First-principles data

Task: estimate the r²SCAN result for V12CuGa3 (Pmmm, no. 47).
Answer: DOS at E_F 0.98 per eV per atom

Task: estimate the r²SCAN result for RbPdTeO6 (P312, no. 149).
Answer: DOS at E_F 0.30 per eV per atom

Q: What does r²SCAN give for Sc2ZrRu (Imm2, no. 44)?
A: The DOS at E_F is 0.75 per eV per atom.

Task: estimate the r²SCAN result for MnPdAs2 (Pmn2_1, no. 31).
Answer: DOS at E_F 0.44 per eV per atom

Q: What does r²SCAN give for ScNi2Sn (P6_3/mmc, no. 194)?
A: The DOS at E_F is 0.57 per eV per atom.

Task: estimate the r2SCAN+U result for Pu7SeBr12 (R-3, no. 148).
Answer: DOS at E_F 0.23 per eV per atom

Q: What does r²SCAN give for MgFeGe (P4/nmm, no. 129)?
A: The DOS at E_F is 0.41 per eV per atom.

Q: What does r²SCAN give for CaRh2B2N (I4/mmm, no. 139)?
A: The DOS at E_F is 0.25 per eV per atom.

Q: What does r²SCAN give for Y2Cr2C3 (C2/m, no. 12)?
A: The DOS at E_F is 0.38 per eV per atom.

Q: What does r²SCAN give for La2NiSnN (P2_1/m, no. 11)?
A: The DOS at E_F is 0.34 per eV per atom.

Q: What does r²SCAN give for Au3In2Ga (C2/c)?
A: The DOS at E_F is 0.39 per eV per atom.

Q: What does r²SCAN give for HfZrC (C2/m, no. 12)?
A: The DOS at E_F is 0.58 per eV per atom.